DFT results

Calculations on a Zr atom (bonded to 7 O at 2.04 to 2.36 Å; 0.3 Å into the amorphous Hf0.5Zr0.5O2 from the interface) in a stack of a-Hf0.5Zr0.5O2/a-SiO2 stack with HSE06 hybrid DFT (remark: one small model of the interface) yield an intrinsic-atomic-orbital (IAO) charge of Zr (ground state) of 1.69 e.